Within PBE0-D3(BJ) on r2SCAN+rVV10 geometries, one Ne atom in a-SiBCN containing 8 at.% H (Si28B24N54C8H10 cell) (most stable location in one simulation box, center-to-nearest-atom distance in undisturbed glass: 3.16 Å, shortest contact: Ne···H 3.17 Å) (remark: not checked against measurements; the glass is a bond-switching model) is found to have a solution energy E_sol (gas-phase reference, negative = bound) of -0.10 eV.
gaseous SnCl(OH)3 (name: chlorotrihydroxotin) was studied in binary-encounter-Bethe (BEB) theory on Hartree-Fock orbitals with an ωB97M-V threshold (remark: not checked against measurements), where its total cross section for ionization by electron impact at 12 eV equals 0.0255 Å², its total cross section for ionization by electron impact at 15 eV equals 0.787 Å², its total cross section for ionization by electron impact at 20 eV equals 3.04 Å², its total cross section for ionization by electron impact at 30 eV equals 6.65 Å², its total cross section for ionization by electron impact at 50 eV equals 9.93 Å² and its total cross section for ionization by electron impact at 70 eV equals 10.9 Å².
Within transition-state theory on optB88-vdW//r2SCAN+rVV10, the reaction [C5H4N]* + Hf(MeCp)2Me(OMe) → Me* + [C5H4N]Hf(MeCp)2(OMe)* (Hf(MeCp)2Me(OMe) = methoxo(methyl)bis(methylcyclopentadienyl)hafnium) at a full inhibitor layer of pyridine (bound by pyridine → C5H4N* + ½ H2; 4.7 per nm²), less one molecule per cell, on pristine Cu(111) (1.48 nm² supercell, gas pressure 10 Pa) (remark: not checked against measurements; from a constrained structure, not a true saddle; with estimated vibrations) is found to have an Arrhenius parameter Ea for the rate constant from the adsorbed state at 250 °C of 2.58 eV, a log10 of the first-order rate constant for reaction of the adsorbed species, in s⁻¹, at 250 °C of -12.1 and a log10 of the reaction probability at 250 °C of -20.1.
Within harmonic transition-state theory on r2SCAN+rVV10//rev-vdW-DF2, the reaction Rh(acac)3* → Rh(CH3C(O)CC(CH3)O)(acac)2* + H* on Al/Rh-terminated RhAl(110) (acac: acetylacetonate) (remark: the same calculation in rev-vdW-DF2 missed its lab check on barriers) is found to have a log10(kf/s⁻¹) at 200 °C of 5.0, a log10(kf/s⁻¹) at 300 °C of 6.5, a log10(kf/s⁻¹) at 400 °C of 7.5 and a base-10 logarithm of the reactive sticking coefficient at 300 °C of -2.5.